Computed values

r²SCAN gives Y2Co2Zn(100) surface in No. 71 (8.1 Å thick) an electronic DOS in a window of about ±0.2 eV centered on the Fermi energy of 0.836 states/eV per atom.

HSE06 gives the (010) surface of Sc6SiSe3S2 in C2/m (5.6 Å film) an electronic DOS in a window of about ±0.2 eV centered on the Fermi energy of 0.312 states/eV per atom.

GGA-PBEsol gives a (001)-oriented slab of FeF2 (about 10 Å thick, with hydrogen in place of the outermost fluorine) an electronic DOS in a window of about ±0.2 eV centered on the Fermi energy of 0.398 states/eV per atom, a spin polarization around the Fermi energy of -75.93 % and a largest single-site spin moment (m_max) of 3.550 μ_B.

GGA-PBEsol gives TaIr5(100) surface in No. 65 (3.9 Å thick) an electronic DOS in a window of about ±0.2 eV centered on the Fermi energy of 1.513 states/eV per atom.

r2SCAN+rVV10 predicts that C14 HfFe2(10-10) surface (4.2 Å thick) has an electronic DOS in a window of about ±0.2 eV centered on the Fermi energy of 0.913 states/eV per atom, a spin polarization around the Fermi energy of -28.69 % and a largest single-site spin moment (m_max) of 2.939 μ_B.

r2SCAN+D4 predicts that the (100) surface of Cu5Al2Si in I4/mmm (5.6 Å film) has an electronic DOS in a window of about ±0.2 eV centered on the Fermi energy of 0.316 states/eV per atom.

r²SCAN predicts that NbVSb4(010) surface in No. 8 (5.4 Å thick) has an electronic DOS in a window of about ±0.2 eV centered on the Fermi energy of 0.702 states/eV per atom.

HSE06 predicts that Sc6Sb5Se(010) surface in No. 12 (6.1 Å thick) has an electronic DOS in a window of about ±0.2 eV centered on the Fermi energy of 0.429 states/eV per atom.

r²SCAN predicts that a (100)-oriented slab of Zr2Ge (about 8 Å thick, with silicon in place of the outermost germanium) has an electronic DOS in a window of about ±0.2 eV centered on the Fermi energy of 1.149 states/eV per atom.

r²SCAN gives Rh2In2Sn in No. 127 an electronic DOS in a window of about ±0.2 eV centered on the Fermi energy of 0.433 states/eV per atom.

r²SCAN gives UIrSn(10-10) surface in No. 189 (12.6 Å thick) an electronic DOS in a window of about ±0.2 eV centered on the Fermi energy of 0.825 states/eV per atom, a spin polarization around the Fermi energy of 28.18 % and a largest single-site spin moment (m_max) of 2.197 μ_B.

HSE06 predicts that a (100)-oriented slab of RuB2 (about 10 Å thick, with cobalt in place of the outermost ruthenium) has an electronic DOS in a window of about ±0.2 eV centered on the Fermi energy of 0.203 states/eV per atom.

BEEF-vdW predicts that LaZn3Si(100) surface in No. 107 (6.2 Å thick) has an electronic DOS in a window of about ±0.2 eV centered on the Fermi energy of 0.522 states/eV per atom.

HSE06 predicts that TiRuRhZn(110) surface in No. 216 (10.6 Å thick) has an electronic DOS in a window of about ±0.2 eV centered on the Fermi energy of 0.355 states/eV per atom.

r²SCAN predicts that the (11-20) surface of HfPdNiAl in P-6m2 (6.2 Å film) has an electronic DOS in a window of about ±0.2 eV centered on the Fermi energy of 0.778 states/eV per atom.

vdW-DF3-opt2 gives Au6Cu5In(001) surface in No. 10 (19.9 Å thick) an electronic DOS in a window of about ±0.2 eV centered on the Fermi energy of 0.316 states/eV per atom.

SOGGA gives Ta5WRu4(110) surface in No. 123 (9.0 Å thick) an electronic DOS in a window of about ±0.2 eV centered on the Fermi energy of 0.690 states/eV per atom.

HSE06 predicts that V4MoIr5(110) surface in No. 123 (7.7 Å thick) has an electronic DOS in a window of about ±0.2 eV centered on the Fermi energy of 0.792 states/eV per atom.

OFR2 predicts that Zr5C4 in No. 166 has an electronic DOS in a window of about ±0.2 eV centered on the Fermi energy of 0.431 states/eV per atom.

HISS predicts that Fe3Al2(100) surface in No. 43 (8.6 Å thick) (remark: doubtful: the cells may differ in a second way, such as a distortion that only some of them made, so their differences needn't come from the stated change) has an electronic DOS in a window of about ±0.2 eV centered on the Fermi energy of 0.189 states/eV per atom, a spin polarization around the Fermi energy of 16.88 % and a largest single-site spin moment (m_max) of 3.137 μ_B.

WC predicts that Ag5Al(10-10) surface in No. 189 (17.1 Å thick) has an electronic DOS in a window of about ±0.2 eV centered on the Fermi energy of 0.321 states/eV per atom.

HSE06 gives BaSbAs(11-20) surface in No. 156 (12.0 Å thick) an electronic DOS in a window of about ±0.2 eV centered on the Fermi energy of 0.243 states/eV per atom.

HSE06 predicts that the (110) surface of InTeS in Cmcm (11.3 Å film) has an electronic DOS in a window of about ±0.2 eV centered on the Fermi energy of 0.187 states/eV per atom.

LDA gives a freestanding sheet of Ag2TcI6 in No. 148 (2L) (remark: doubtful: the average over energy may be far from the value at the Fermi level itself, and can even change the other way) an electronic DOS in a window of about ±0.2 eV centered on the Fermi energy of 1.006 states/eV per atom.